When the As_Ge defect (9-fold site) in WCoGe (P31m) (1 in 9) is calculated with HSE06 hybrid DFT (remark: doubtful: the cells may be in different spin or electronic states, so their differences needn't come from the stated change), the substitution energy E_sub is -0.29 eV.

We ran DFT (PBEsol) on the (10-10) surface of Sr2RhGa6 (P-3m1) (5.2 Å film) and found that its vacuum work function is 2.71 eV.

We ran HSE06 hybrid DFT on a vanadium atom occupying a mercury lattice site in cinnabar-type mercury(II) telluride (1 in 12) (remark: doubtful: it includes the strain energy of another functional's geometry) and found that its substitution energy E_sub is -0.92 eV.

We ran HSE03+SOC on the (10-10) surface of SrCaGe (P-62m) (6.9 Å film) and found that its calculated Eg is 0.00 eV.

We ran r²SCAN+D3(BJ) on La6CSb2 (Fm-3m) and found that its atomic volume is 28.5 Å3/atom.

When ScAuCuGa (F-43m) is calculated with r2SCAN meta-GGA, the length of lattice vector a is 6.367 Å, the theoretical density is 9.654 g/cm^3, the ⟨dNN⟩ is 2.757 Å and the shortest interatomic contact is 2.757 Å.

When the (10-11) surface of SrBi2O6 (P6_3/mcm) (6.6 Å film) is calculated with DFT (PBEsol), the calculated Eg is 0.98 eV. Experimentally, bulk SrBi2O6 (PbSb2O6 type, P-31m) has a band gap of 1.93 eV.

When the Ir_Te defect (3-fold site) in Ga2Te5 (digallium pentatelluride) (I4/m) (1 in 20) is calculated with r2SCAN meta-GGA, the ⟨d⟩ from the doped site to its 2 NNs is 2.455 Å and the change in average atomic volume is -5.339 %.

We ran r²SCAN+rVV10 on the (001) surface of SrPS4 (P-1) (14.9 Å film) and found that its calculated Eg^dir is 2.831 eV.

We ran MACE-MPA-0 (machine-learned potential) on the (110) surface of HfRhCoGa (F-43m) (4.3 Å film) and found that its surface energy σ is 1.64 J/m^2.

When Ti3VRu8Ni4 (I4/mmm) is calculated with HSE06 hybrid DFT, the density of states within about 0.4 eV of the Fermi energy is 0.657 states/eV per atom, the maximum zone-centre vibrational frequency of the computational cell is 265.6 1/cm and the energy relative to the composition-weighted average of VRu2Ni and TiRu2Ni in their P4/mmm forms is -3.060 meV per atom.

We ran HSE06 hybrid DFT on NbW3 (Fm-3m) (remark: doubtful: it includes the strain energy of another functional's geometry) and found that its formation energy from the elements is -0.07 eV/atom.

When Te substituting for Bi in Y4Sb3Bi (Pm-3m) (1 in 4) is calculated with rev-vdW-DF2 (remark: doubtful: it includes the strain energy of another functional's geometry), the substitution energy E_sub is -1.24 eV.

When WPd8 (I4/mmm) is calculated with SevenNet-0 (machine-learned potential), the atomic volume is 15.4 Å3/atom.

We ran MACE-MPA-0 (machine-learned potential) on Nb3V3Pt2 (R32) and found that its lowest ω_opt(Γ) (< 0 if imaginary) is 67.51 1/cm.

We ran r²SCAN+SOC on the (10-10) surface of Pt2Pd7 (P-62m) (19.7 Å film) and found that its density of states within about 0.2 eV of the Fermi energy is 1.788 states/eV per atom.

When ScFe6Ge6 (P6/mmm) is calculated with PBEsol+DMFT (remark: not the ground state), the calculated Eg is 0.00 eV.

We ran HSEsol on the (110) surface of Ru2IrSi3 (P4/mmm) (6.3 Å film) (remark: doubtful) and found that its density of states within about 0.2 eV of the Fermi energy is 0.236 states/eV per atom.

We ran SevenNet-0 (machine-learned potential) on KCaClBr2 (Cmcm) and found that its shear modulus (VRH average) is 8.84 GPa, its E_Hill is 22.67 GPa, its VRH Poisson's ratio is 0.282, its aggregate compressional wave velocity VP is 3.197 km/s, its transverse elastic wave velocity in the polycrystal is 1.760 km/s and its elastic-constant Debye temperature TD is 184.1 K.

When the C_S defect (site 1 of 3) in wurtz-stannite AgCd2GaS4 (1 in 16) is calculated with r²SCAN+rVV10, the net spin magnetic moment per cell is 2 μ_B and the highest spin magnetic moment among all atomic sites is 0.854 μ_B.

We ran DFT-LDA on the (101) surface of Ti5Sb3 (I4/mcm) (4.8 Å film) (remark: doubtful: it includes the strain energy of another functional's geometry) and found that its surface energy σ is 1.22 J/m^2.

We ran DFT (PBEsol) on a (10-10) film of La3RuIn (about 13 Å thick (on the ordered crystal's own axes)) and found that its vacuum work function is 2.98 eV.

We ran HSE06 hybrid DFT on the (010) surface of Cd5STe4 (Cm) (4.5 Å film) and found that its ionization potential is 5.99 eV.

We ran r2SCAN meta-GGA on Mn4Fe2Pd2Co3Ni (I4mm) and found that its formation energy from the elements is -0.26 eV/atom.

When Mg2Pb3S3Se2 (C2/m) is calculated with AM05, the calculated largest energy gap near the Fermi level is 0.515 eV and the calculated energy gap between occupied and unoccupied states is 0.515 eV.

We ran r²SCAN+D4 on the neutral Li_i defect in In4Se3S (Pmm2) (32-atom cell) and found that its calculated largest energy gap near the Fermi level is 0.925 eV and its calculated energy gap between occupied and unoccupied states is 0.000 eV.

When Mg4ZnSTe3Se (P1) is calculated with DFT (PBEsol), the formation energy from the elements is -0.89 eV/atom.

When Sr2Ta2O7 (C2/m) is calculated with HSE06 hybrid DFT, the formation energy from the elements is -3.08 eV/atom.

We ran PET-MAD-S 1.6 (machine-learned potential) on the (110) surface of VPt4Pd2 (C2/m) (7.0 Å film) and found that its surface energy σ is 1.95 J/m^2.

When a neutral Pd vacancy (next to 8 Pd and 4 Pt) in Pt2Pd3 (I4/mmm) (25-atom cell) is calculated with r2SCAN meta-GGA, the avg. 1NN radial relaxation around the defect (+ outward, − inward) is -0.054 Å and the maximum change in position of a host atom is 0.074 Å.

We ran PET-OMAD-S (machine-learned potential) on Nb2Mo8CuPtAl4 (Cm) and found that its transverse elastic wave velocity in the polycrystal is 3.133 km/s and its elastic-constant Debye temperature TD is 421.8 K.

We ran HSE06 hybrid DFT on the (010) surface of CuAlSSe (Cc) (7.6 Å film) and found that its CBM depth below vacuum is 3.36 eV.